DFT results

With DFT-PBEsol, we obtain for TaWNbRu [F-43m] an energy of formation of -0.1 eV/atom.

With DFT-PBEsol, we obtain for GaAl2N2As [I-4m2] an energy of formation of -0.6 eV/atom.

Calculations on CuAlTe2 [R-3m] with DFT-PBEsol yield an energy of formation of -0.1 eV/atom.

With DFT-PBE, we obtain for WMoN2 [P-6m2] an energy of formation of -0.2 eV/atom.

Calculations on TiMo3 [P4/mmm] with PET-OMat-S (machine-learned potential) yield an energy of formation of -0.1 eV/atom.

Calculations on Pt2Si3 [P-3m1] with DFT (LDA) (remark: doubtful: it includes the strain energy of another functional's geometry) yield an energy of formation of -0.4 eV/atom.

Calculations on pyrite-type NiAs2 with DFT-PBE (remark: doubtful: it includes the strain energy of another functional's geometry) yield an energy of formation of -0.2 eV/atom.

With PET-MAD-S 1.6 (machine-learned potential), we obtain for HfSnC2 [P-4m2] an energy of formation of 0.2 eV/atom.

With DFT-PBEsol, we obtain for Hf2VCN2 [P3m1] an energy of formation of -1.4 eV/atom.

With SevenNet-l3i5 (machine-learned potential), we obtain for Mo2TaC2N [P-3m1] an energy of formation of -0.2 eV/atom.

Calculations on TiWGe [R3m] with DFT (r2SCAN) yield an energy of formation of 0.2 eV/atom.

With MACE-MPA-0 (machine-learned potential), we obtain for Nb2CSn MAX phase [P63/mmc] an energy of formation of -0.5 eV/atom.

Calculations on TiMoZrC [P6_3mc] with DFT-PBE (remark: doubtful: it includes the strain energy of another functional's geometry) yield an energy of formation of -0.3 eV/atom.

With DFT-PBE, we obtain for TaInS2 [P-6m2] an energy of formation of -0.9 eV/atom.

Calculations on TaTiAl2 [P4/mmm] (1/1 superlattice) with PET-OMat-S (machine-learned potential) yield an energy of formation of -0.3 eV/atom.

With DFT-PBE, we obtain for TiWMoAl5 [P4/mmm] (remark: doubtful: it includes the strain energy of another functional's geometry) an energy of formation of -0.2 eV/atom.

With DFT (r2SCAN), we obtain for Ga2AlP3 [P3m1] an energy of formation of -0.6 eV/atom.

Calculations on Pb2SnSe3 [I4/mmm] with DFT (LDA) yield an energy of formation of -0.6 eV/atom.

With SevenNet-l3i5 (machine-learned potential), we obtain for TiNb2CN2 [P-6m2] an energy of formation of -0.9 eV/atom.

With PET-OMAD-S (machine-learned potential), we obtain for ZrTaCu2 [P-6m2] an energy of formation of 0.2 eV/atom.

With DFT (r2SCAN), we obtain for NiAs-type VP [P63/mmc] an energy of formation of -0.9 eV/atom. Measurements on it find a formation enthalpy of -255.2 kJ/mol (298 K, relative to red phosphorus).

Calculations on NaN3 [R-3m] with DFT (LDA) (remark: doubtful: it includes the strain energy of another functional's geometry) yield an energy of formation of -0.3 eV/atom. When it is measured, the formation enthalpy is 21.7 kJ/mol (298.15 K).

With r2SCAN+D3(BJ), we obtain for niningerite (MgS) an energy of formation of -1.8 eV/atom. When MgS (Fm-3m) is measured, the formation enthalpy is -333 kJ/mol.

With DFT-PBEsol, we obtain for Cu3In2GaO6 [C2/m] an energy of formation of -1.2 eV/atom.

Calculations on Ni2B [I4/mcm] with DFT-PBEsol yield an energy of formation of -0.4 eV/atom. Measurements on it find a formation enthalpy of -63.8 kJ/mol (tetragonal, 298 K).

With DFT (LDA), we obtain for Al3PAs2 [I-4m2] an energy of formation of -0.5 eV/atom.

With PET-OMat-S (machine-learned potential), we obtain for Hf2CuAl [P4/mmm] an energy of formation of -0.2 eV/atom.

With PW91, we obtain for shandite-type Ni3Sn2S2 [R-3m] (remark: doubtful: it includes the strain energy of another functional's geometry) an energy of formation of -0.4 eV/atom.

Calculations on CuAl2-type Ta2Ni with MACE-MPA-0 (machine-learned potential) yield an energy of formation of -0.2 eV/atom.

With PET-OMAD-S (machine-learned potential), we obtain for Ru3Al [Pm-3n] an energy of formation of 0.1 eV/atom.

Calculations on B2NP [P3m1] with PET-OMat-S (machine-learned potential) yield an energy of formation of -0.3 eV/atom.

Calculations on RuSi [P63/mmc] with DFT-PBEsol yield an energy of formation of -0.4 eV/atom. In experiments on RuSi (phase not stated), the formation enthalpy is -67 kJ/mol (298 K).